Computed values

We ran PBEsol on HSE06 geometries on a Si dangling bond (backed by two Si and one O) with added F (charge 0; 0.2 Å into the amorphous SiO2 from the Si/SiO2 interface at the channel's upper face; nearest its centre are F at 0.8 Å, Si at 0.8 Å and O at 2.0 Å) in a stack of HfO2/nitrided-SiO2 gate stack on Si(001) (remark: atoms' shifts narrowly missed their lab check; one small model of the interface) and found that its mean defect-induced chemical shift of the silicon 2p binding energy (initial state, 2 atoms at 4.3 Å from the defect centre) is 0.03 eV, its defect-induced O 1s BE shift in the initial-state approximation (one atom, 4.3 Å from the defect center) is -0.01 eV and its defect-induced Si 2p BE shift in the initial-state approximation (one atom, 4.5 Å from the defect center) is -0.04 eV.